Crystal; Symmetry; Case; Method; Remark; Result
CuNb2O6; No. 2; (1 0 0) surface plane, 14.6 Å film; DFT-r2SCAN; not the ground state; net magnetization 0.11 μ_B/atom
Se3Y4Zn; No. 221; neutral zinc vacancy, 32-atom cell, from the pure elements; DFT-r2SCAN; doubtful: the k-mesh, or the interpolation on it, may be too coarse; formation enthalpy 1.16 eV
Ni3N; P6322; neutral N interstitial, 24-atom cell; DFT-HSE06; -; electronic density of states near the Fermi level (within about 0.4 eV) 0.274 states/eV per atom
Ag3Sn; No. 194; (0001) surface plane, 9.5 Å film; DFT-r2SCAN; -; surface energy 0.66 J/m²